{"compound": "amorphous HfO2 with 6.7 OH/nm²", "system": "tetrakis(dimethylamido)hafnium adsorbed on a full inhibitor layer of benzoic acid (bound by PhCOOH + OH* → C7H5O2* + H2O; 5.0 per nm²), 1.19 nm² cell, gas at 10 Pa", "method": "transition-state theory on optB88-vdW//r²SCAN+rVV10", "remark": "not checked against measurements; one patch of a glass that a learned potential made; with estimated vibrations", "log10 of the equilibrium fractional coverage by the intact molecule, ignoring reactions (250 °C)": -6.3}
{"compound": "bare TiN(100)", "system": "reaction [C6H5N]H* + MoO2(acac)2 → [C6H5N]MoO2(acac)* + Hacac (MoO2(acac)2 = bis(acetylacetonato)dioxomolybdenum) at a full inhibitor layer of aniline (bound by aniline → C6H6N* + ½ H2; 4.5 per nm²), less one molecule per cell,, 1.78 nm² cell", "method": "optB88-vdW//r²SCAN+rVV10", "remark": "not checked against measurements", "reaction energy (from the separated reactants to the adsorbed products) [eV]": -0.82, "reaction energy (from the separated reactants to the separated products) [eV]": -0.96}